Computed values

Calculations on As1 Ba1 Bi1 Cu1 in I4/mmm, No. 139 with r2SCAN yield a V/N of 27.8 Å3/atom.